HSE06 hybrid DFT run on FHK2 (space group P4/mmm), Ba_K center (next to 4 F and 2 H), 1-in-16 replacement (remark: doubtful) finished: total magnetization of the cell = 0.999 Bohr magnetons
AM05 run on Rb3K2AgSb2 (space group R-3m), (11-20) surface, 9.1 Å film (remark: doubtful: it includes the strain energy of another functional's geometry) finished: surface energy = 0.36 J/m^2
BEEF-vdW run on In3AsSSe2 (space group Pmn21), (100) surface, 6.2 Å film (remark: doubtful: it includes the strain energy of another functional's geometry) finished: surface energy = 0.41 J/m^2
GGA-PBEsol run on Ge2IrPtSi2 (space group C2/m) finished: mean atomic volume = 16.6 Å3/atom
r2SCAN+SOC run on strontium lead fluoride (Sr5Pb3F) (space group Fmmm), As_Pb center (9-fold site), 1-in-12 replacement finished: density of electronic states g(E) within roughly 0.4 eV on either side of the Fermi level = 0.426 states/eV per atom
HSE06 hybrid DFT run on HfMo2CrN4 (space group Pm), neutral Hf vacancy (site 2 of 2), 32-atom cell finished: total magnetization of the cell = 0.055 Bohr magnetons, largest single-site spin moment (m_max) = 2.596 Bohr magnetons
vdW-DF3-opt2 run on intermetallic Hf2Pd9Sn (space group P4/mmm), Au_Pd center (site 1 of 4), 1-in-18 replacement finished: density of electronic states g(E) within roughly 0.4 eV on either side of the Fermi level = 0.253 states/eV per atom
r2SCAN+rVV10 run on intermetallic Ta2Zn3Al3 (space group Pmmm) finished: density of electronic states g(E) within roughly 0.4 eV on either side of the Fermi level = 0.293 states/eV per atom
PET-MAD-S 1.6 (machine-learned potential) run on NbW3S6Se2 (space group Imm2), Bi substituting for Se, 1 in 4 (remark: doubtful: it includes the strain energy of another functional's geometry) finished: substitution energy = 1.98 eV
MACE-MPA-0 (machine-learned potential) run on WRh4Pt4 (space group I4/mmm) finished: ΔE_f = -0.18 eV atom⁻¹
r2SCAN meta-GGA run on cubic La2O3 (space group Ia-3), Cd_La center (site 1 of 2), 1-in-16 replacement finished: calculated maximum gap around the Fermi energy = 3.474 eV, calculated gap between the highest occupied and lowest unoccupied levels = 0.000 eV [experimental value: La2O3 (C-form, Ia-3): optical gap = 5.6 eV (film, onset of strong absorption, UV absorption edge)]
HSE06 hybrid DFT run on vanadium titanium oxide (V2TiO5) (space group Cmcm), (001) surface plane, 14.6 Å thin film finished: ionization potential (IP) = 4.84 eV
HSE06 hybrid DFT run on CsNa2TaS4 (space group I-42m), (100) surface, 10.8 Å film finished: calculated smallest direct gap = 3.405 eV
PET-OMat-S (machine-learned potential) run on intermetallic PtCo3Al4 (space group P4/mmm) finished: mean atomic volume = 12.4 Å3/atom
r2SCAN meta-GGA run on intermetallic CaZr4Zn5 (space group P4/mmm), (110) surface plane, 7.1 Å thin film finished: WF = 3.89 eV
HSE06 hybrid DFT run on CSi2Sn (space group Fmm2), (100) surface plane, 16.5 Å thin film finished: calculated smallest direct gap = 1.312 eV
DFT-LDA run on stannite CdCu2SiTe4, (100) surface plane, 9.1 Å thin film (remark: doubtful: the cells may differ in a second way, such as a distortion that only some of them made, so their differences needn't come from the stated change) finished: ionization potential (IP) = 5.10 eV
GGA-PBEsol run on intermetallic BaSr3Pd (space group Cmc21), (110) surface plane, 7.4 Å thin film finished: WF = 2.33 eV
HSE06 hybrid DFT run on haydeeite (Cl2Cu3H6MgO6), neutral V_O center, 36-atom supercell, elemental reference states (remark: doubtful: it includes the strain energy of another functional's geometry) finished: energy of formation = 4.24 eV
optPBE-vdW run on La3RhAg2In3 (space group P-62m), (10-10) surface, 19.5 Å film finished: WF = 3.00 eV
MS-PBEl run on intermetallic YRhZn (space group P-62m), (10-10) surface plane, 6.1 Å thin film finished: density of electronic states g(E) within roughly 0.2 eV on either side of the Fermi level = 0.551 states/eV per atom
PET-OMat-S (machine-learned potential) run on HfS5Se3Sn3 (space group Cm), I_Se center (site 2 of 3), 1-in-6 replacement finished: substitution energy = -0.07 eV
PET-MAD-S 1.6 (machine-learned potential) run on ZrZn3 (space group P63/mmc), Sc substituting for Zr, 1 in 6 finished: substitution energy = -0.05 eV
OFR2 run on Ag8CdGa6InSr4 (space group I-42m) (remark: doubtful: it includes the strain energy of another functional's geometry) finished: ΔE_mix vs. P-4m2 Sr2InAg4Ga3 and P-4m2 Sr2CdAg4Ga3 = 1.643 meV/atom
optB88-vdW run on lanthanum rhodium platinum telluride (La4RhPtTe2) (space group P2/m), neutral V_La center (next to 2 Pt, 1 Rh and 3 Te), 32 atoms per supercell finished: density of electronic states g(E) within roughly 0.4 eV on either side of the Fermi level = 0.590 states/eV per atom
GGA-PBEsol run on gold gallium germanide (Au5Ga2Ge2) (space group C2/m), (100) surface plane, 10.7 Å thin film finished: WF = 4.54 eV
HSE06 hybrid DFT run on Ge2S9SeSn8 (space group P1), neutral V_Sn center (site 5 of 8), 40 atoms per supercell finished: calculated gap between the highest occupied and lowest unoccupied levels = 0.000 eV
GGA-PBEsol run on vanadium copper silicide (V5CuSi2) (space group P-4m2) (remark: doubtful: the average over energy may be far from the value at the Fermi level itself, and can even change the other way) finished: density of electronic states g(E) within roughly 0.4 eV on either side of the Fermi level = 0.831 states/eV per atom
PBE0-1/3 run on GaAlPAs (space group Pmm2), neutral Ga-on-As antisite, 32-atom cell (remark: doubtful) finished: calculated maximum gap around the Fermi energy = 0.389 eV, total magnetization of the cell = 0.500 Bohr magnetons, largest single-site spin moment (m_max) = 0.097 Bohr magnetons
r2SCAN meta-GGA run on barium indium vanadium fluoride (BaInVF6) (space group P3m1), neutral Cu_i center, 27-atom supercell, elemental reference states finished: energy of formation = 2.21 eV
GGA-PBEsol run on barium copper silicide (BaCuSi) (space group P213), (001) surface plane, 13.1 Å thin film finished: density of electronic states g(E) within roughly 0.2 eV on either side of the Fermi level = 0.620 states/eV per atom
GGA-PBEsol run on 2H-CuO2Y (space group P63/mmc), Ir_Cu center, 12.5% Ir doping (remark: doubtful: differences from other cells or methods may come from unequal k-meshes, smearings or other settings) finished: largest single-site spin moment (m_max) = 1.052 Bohr magnetons